According to r2SCAN, SrZrO3 (space group P63/mmc, #194) has a computed band-gap energy of 3.90 eV.

At the DD-RSH-CAM with spin-orbit coupling level, Zn5Te4Se (space group I-4, #82) shows a computed band-gap energy of 2.50 eV.